{"compound": "CuRh2W", "system": "thin (100)-oriented layer, ~8 Å thick ({110} of the parent tetragonal lattice), outermost Cu replaced by Ag", "method": "DFT (LDA)", "calculated band gap [eV]": 0.00}
{"compound": "Sn8PdAgNi4", "space_group": "C2/m, no. 12", "method": "HISS", "calculated band gap [eV]": 0.00}